formula; space group; theory; result
Cs₂InCrCl₆; Fm-3m; r2SCAN+U; mass density 3.55 g/cm³
V₂CoB₂; P4/mbm; r²SCAN; "mass density 6.51 g/cm³; formation energy ΔEcp relative to the most competing phases 42 meV atom⁻¹; cohesive energy of the solid 5.98 eV per atom; density of states at the Fermi energy 0.36 per eV per atom"